{"formula": "C grain boundary diffusion along the Σ9 (221)[1-10] symmetric tilt boundary in fcc Ag", "xc": "PBEsol", "remark": "the same calculation in r2SCAN missed its lab check", "interstitial C migration energy along [1-10] [eV]": 0.26, "interstitial C migration energy along [11-4] [eV]": 0.89}